Calculated properties

formula & case & functional & remark & Co-H bond distance [angstrom] & shortest Co–Co bond length [angstrom] & longest Co–Co bond [angstrom] \\
\hline
adsorbate-free Co(0001) & surface Co atom (bonded to H and 9 Co; level with the adsorbate-free surface's top heavy atom; one of 2 alike) beside reacted SiHCl3 (split into Cl2Si (on Co), H (on Co) and Cl (on Co)), coverage 1.19 per nm² & r²SCAN+rVV10 & other products may be lower & 1.82 & 2.40 & 2.51 \\